First-principles data

When Tl₂TiO₃ (Pnma) is calculated with HSE06 hybrid DFT, the theoretical VBM–CBM gap is 2.89 eV.